At the r²SCAN level, an O atom (bonded to 1 In, 1 Ga and 1 Zn; 3.17 Å from the defect) at an O vacancy holding one H (charge +1; as H on metal; the missing O was bonded to 2 In, 1 Ga and 1 Zn; nearest metals In at 2.1 Å, Zn at 2.2 Å, Ga at 2.2 Å, In at 2.8 Å and Ga at 3.3 Å) in a-InGaZnO4 model prepared by cooling at 3 K/ps (remark: such values missed their lab check; a learned potential made the glass; includes a lasting rearrangement of the glass) shows a quadrupole coupling C_Q of ¹⁷O of 4.99 MHz and a field-gradient asymmetry η of 0.34.